First-principles data

Crystal, Symmetry, Theory, Formation energy per atom [eV per atom]
LiHB2O4, P21, r²SCAN, -2.2
NaMn4SbSe3, Imm2, r²SCAN, -0.7